Simulation summary

GeO<sub>2</sub>(100) (P4<sub>2</sub>/mnm)/LiF(100) (Fm-3m) heterojunction, lattice match 2 by r2SCAN+rVV10 with HSE06 band edges → valence offset (film less substrate) -0.222 eV, conduction offset (film less substrate) -8.32 eV
ZrGe<sub>2</sub> in contact with AlGaAs<sub>2</sub>(001) by r2SCAN → interface energy 0.184 J/m²